Calculated properties

Task: estimate the r2SCAN meta-GGA result for C-doped AlP (F-43m, 7.6×10²⁰ cm⁻³, 3.12% of P sites substituted) (periodic charge-neutral doping, pristine r2SCAN lattice constants, SOC not included) (remark: not checked against measurements).
Answer: doped-to-undoped band velocity ratio at the Fermi surface, corrected for supercell band folding 0.98, spectral weight of the band crossing EF after unfolding 97 %, carbon admixture in the band at the Fermi energy 2.0 % and Fermi-surface band character from the original atom on the dopant site, before substitution 2.6 %

Task: estimate the HSE06 on r2SCAN+rVV10 geometries result for 2H-stacked WS2 (P63/mmc) in which carbon substitutes for 2.08% of the sulfur atoms (impurity density 7.7×10²⁰ cm⁻³) (layered crystal in bulk form, neutral dopant superlattice, r2SCAN+rVV10 cell parameters of the undoped host, SOC excluded) (remark: not checked against measurements).
Answer: band velocity relative to the undoped band's, corrected for the dopant array's band folding, valence band, at the level one hole per dopant would reach 0.75, unfolded valence-band spectral weight retained at the filling level for one hole per dopant atom 80 %, C orbital weight in the valence band at EF for one hole per dopant 1.9 % and pre-doping valence-band weight on the substituted host atom at the energy reached by one hole per dopant 0.6 %